First-principles data

formula & space group & functional & calculated E$_{g}$ [eV] \\
\hline
In4GaP2As3 & Imm2 & PBE+D3(BJ) & 0.0 \\